DFT results

With r2SCAN+U, we obtain for PuNiTlF6 (#163) a number of electrons in occupied 6s states per Tl atom of 1.9, a VBM-referenced center of mass of the occupied Tl 6s partial DOS of -3.94 eV, a number of electrons in occupied 6p states per Tl atom of 0.3, a VBM-referenced center of mass of the occupied Tl 6p partial DOS of -5.35 eV, a number of electrons in occupied 3d states per Ni atom of 8.1 and a VBM-referenced center of mass of the occupied Ni 3d partial DOS of -4.09 eV.